Computed values

WN [P6_3mc] by DFT-r2SCAN (remark: doubtful: it includes the strain energy of another functional's geometry) → energy relative to the WC type structure 86.37 meV/atom
MoP [P6_3/mmc] by MACE-MPA-0 (machine-learned potential) → energy relative to the WC type structure 576.0 meV/atom